DFT results

SbO<sub>5</sub>As (C2/c)
functional: r2SCAN+rVV10, averaged at 300 K
mean hole effective mass m<sub>h</sub>*: 4.34 m_e

TlBi6FeGe4Te18 (P-3m1)
functional: r2SCAN+rVV10
formation energy from the elements: -0.14 eV atom⁻¹

LiCa7Mg16F48 (P1)
functional: r2SCAN0
remark: the magnetic order is undecided
highest magnetic moment on any atom: 0.49 μB
spontaneous magnetization: 0.01 T

CrSiO3 (Pnma)
functional: r2SCAN+U
magnetic moment: 0.00 μB/atom